Computed values

| Compound | Symmetry | Method | Result |
|---|---|---|---|
| Cr₃Mn₃Sb₂O₁₆ | Cm | r2SCAN+U | magnetization 0.75 T |
| Pt₉RhSc₂ | P4/mmm | r2SCAN | magnetization 0.15 T; spin polarization ratio at the Fermi level -17 % |
| In₃AgLa₄ | P4/mmm | r2SCAN | magnetization 0.003 T; spin polarization ratio at the Fermi level 12 % |
| η-Co₂Mo₄C | - | r2SCAN | magnetization 0.24 T; spin polarization ratio at the Fermi level 35 % |